At the PBEsol level, Nb2Zr3N5 [R-3m] shows a DOS within ~0.2 eV of E_F of 0.373 states/eV per atom.
At the PBE+D3(BJ) level, AsITa [R3m] (pressurized to 1 GPa) (remark: doubtful: the average over energy may be far from the value at the Fermi level itself, and can even change the other way) shows a DOS within ~0.2 eV of E_F of 0.510 states/eV per atom.
According to r²SCAN, Heusler MnCo2Si [Fm-3m] (at 7.5 GPa) has a DOS within ~0.2 eV of E_F of 0.266 states/eV per atom, an avg. Fermi velocity v_F of 5.893 10⁵ m/s, a spin polarisation in the vicinity of the Fermi level of 99.95 % and a largest atomic spin magnetic moment of 3.016 Bohr magnetons. In the lab, MnCo2Si (Heusler, Fm-3m) at ambient pressure shows an ordered moment of 3.57 μB (for Mn).
According to r²SCAN, α-Ti [P63/mmc] has a DOS within ~0.2 eV of E_F of 0.898 states/eV per atom and an avg. Fermi velocity v_F of 3.027 10⁵ m/s.